Simulation summary

- α-cristobalite SiO2(101) with 4.9 Si-CH3 per nm², Sn atom (in C4H12N2Sn, which has no bond to the surface; bonded to 2 N) of reacted Sn(NMe2)4 (split into C7H21N3Sn (with CH3 from the slab, with no bond to the surface) and C2H6N (on Si)), coverage 0.61 per nm²: HSE06 ΔSCF on r2SCAN+rVV10 geometries (remark: its lab check passed, but had no case like this; its calibration, in a metal, may not carry over; other products may be lower) Sn 3d5/2 binding energy (referenced to the vacuum level of the adsorbate-free surface, calibrated to one measured line) 490.26 eV